| Compound | Space group | Method | Result |
|---|---|---|---|
| HgZnSe2 | Ibam, No. 72 | DFT (r2SCAN) | theoretical VBM–CBM gap 2.0 eV |
| Ba2ZnMoO6 | Fm-3m, No. 225 | DFT (r2SCAN) | net magnetic moment μ 0.0 μB per atom |